Calculated properties

Task: estimate the r2SCAN shifted to the HSE06 gap result for osmium sesquisilicide (Os$_2$Si$_3$) (Pbcn).
Answer: long-wavelength refractive index 3.98, ε$_{inf}$ 15.9, real part of the complex refractive index at 589 nm 4.74, birefringence Δn at long wavelengths 0.153, birefringence Δn at 589 nm 0.399 and absorption threshold for vertical transitions at α = 1 μm⁻¹ 1.60 eV

Q: What does r2SCAN give for Sr2Ga5Al3 (P-4m2)?
A: The maximum ρλ over the transport axes is 84.6 ×10⁻¹⁶ Ω m².

Task: estimate the r2SCAN result for MgZr4InN2 (P-6m2).
Answer: magnitude of C$_Q$(In) 466 MHz, highest In NQR frequency 77.7 MHz, N-site V$_{zz}$ -0.32 ×10²¹ V/m², EFG asymmetry parameter η at the N site 0.00, magnitude of C$_Q$(N) 0.156 MHz and highest N NQR frequency 0.117 MHz

Q: What does r2SCAN+rVV10 give for C10H10AuClN2S2 (C2/c)?
A: The n(C 2p) per atom summed over filled states is 2.6, the centroid of the occupied C 2p PDOS (E$_{VBM}$ = 0) is -5.56 eV, the n(S 3p) per atom summed over filled states is 4.3, the centroid of the occupied S 3p PDOS (E$_{VBM}$ = 0) is -2.55 eV, the n(Cl 3p) per atom summed over filled states is 5.7 and the centroid of the occupied Cl 3p PDOS (E$_{VBM}$ = 0) is -1.53 eV.

Q: What does r2SCAN+rVV10 give for Bi$_2$InSe$_4$ (R$\bar{3}$m)?
A: The maximum ρλ over the transport axes is 21.0 ×10⁻¹⁶ Ω m².

Q: What does r2SCAN give for CdSbP (C2)?
A: The r2SCAN-calculated gap in the absence of spin-orbit effects is 0.48 eV.

Q: What does r2SCAN give for FeRh6Ga (C2/m)?
A: The logarithmic derivative of the magnetic moment with respect to volume is 0.83 and the hydrostatic bulk modulus is 241 GPa.

Task: estimate the r2SCAN result for Y$_4$Ni$_2$InSn$_4$ (C2/m).
Answer: maximum ρλ over the transport axes 46.0 ×10⁻¹⁶ Ω m²

Q: What does r2SCAN give for SrMg$_3$Pd$_2$ (P6/mmm)?
A: The lightness (L*) is 89, the a* (CIELAB colour) is -3, the b* (CIELAB color) is 23 and the C*$_{ab}$ is 23.

Task: estimate the r2SCAN result for Nb$_5$Pd$_4$Au (P4/mmm).
Answer: average QTAIM charge of Nb 0.91 e, average QTAIM charge of Pd -0.91 e and average QTAIM charge of Au -0.93 e

Q: What does r2SCAN give for V3PtC (Pm-3m)?
A: The closest V–C contact distance is 1.98 Å and the closest V–Pt contact distance is 2.80 Å.

Task: estimate the r2SCAN+rVV10 result for Cu$_9$In$_{11}$Se$_{20}$ (I$\bar{4}$).
Answer: formation energy relative to the convex hull 46 meV atom⁻¹, cohesive energy per atom 3.51 eV/atom and ρ$_{calc}$ 5.67 g/cc